HISS gives Ni incorporated on the La sublattice in hexagonal lanthanum(III) oxide (space group P-3m1) (overall spin moment 1 μB when the defect charge is -2, 0 μB when it is -3) (remark: it has rearranged away from the named sites; a lower electronic state was found; this method missed its lab check) a (-2/-3) defect level above the top of the valence band of 5.32 eV and a (-2/-3) defect level below the bottom of the conduction band of 0.57 eV. HISS predicts that In incorporated on the Hf sublattice paired with a H interstitial defect in m-hafnium dioxide (overall spin moment 1 μB when the defect charge is +1, 0 μB when it is 0) (remark: the host itself traps this carrier about as well; this method missed its lab check) has a (+1/0) defect level above the top of the valence band of 0.86 eV and a (+1/0) defect level below the bottom of the conduction band of 5.72 eV.